Computed values

## C on O's site near the interface of amorphous SiO2 on amorphous InGaZnO4, 2.5 Å into the amorphous InGaZnO4 from interface 2
HISS results
remark: one site in one model; a metastable level in HSE06; the glass itself may hold the carrier; includes a wider rearrangement of the stack; its depth differs with its charge; the same calculation in HSE06 missed its lab check
+1/0 trap level above the valence band edge of amorphous InGaZnO₄: 3.12 eV
0/-1 trap level above the valence band edge of amorphous InGaZnO₄: 3.15 eV

## interstitial-type O defect near the boundary of non-crystalline Al₂O₃ on non-crystalline InGaZnO₄, 0.9 Å from interface 2 in a-Al₂O₃, bonded to 2 O for q = +2 and to 3 Al for q = -2
HSE06 results
remark: one site in one model; a metastable level; this method missed its lab check
-1/-2 trap level above the valence band edge of amorphous InGaZnO₄: 1.82 eV
depth of the (-1/-2) defect level below the conduction band edge of amorphous InGaZnO₄: 0.80 eV
-1/-2 trap level above the valence band edge of amorphous Al₂O₃: 1.66 eV
depth of the (-1/-2) defect level below the conduction band edge of amorphous Al₂O₃: 3.78 eV

## C_O point defect close to the interface of amorphous HfO₂ on amorphous InGaZnO₄, at a depth of 0.9 Å in amorphous InGaZnO₄ from interface 1
HSE06 results
remark: one site in one model; one charge is only metastable; the glass itself may hold the carrier; this method missed its lab check
-1/-2 trap level above the valence band edge of amorphous InGaZnO₄: 2.81 eV